Simulation summary

trigonal GaAlNAs [#156] (under 9 GPa) was studied in DFT-PBEsol, where its resistivity from phonons at 300 K (in the basal plane) equals 34.02 μΩ cm, its resistivity from phonons at 300 K (along c) equals 43.59 μΩ cm, its electron-phonon coupling constant λ equals 0.318 and its electrons' mean free path at 300 K equals 14.04 nm.